Calculated properties

Within PBE+D3, Cd<sub>2</sub>STe in P3m1, no. 156 (uniaxial [11-20] strain of -0.5%) is found to have an average volume per atom of 30.0 Å^3/atom.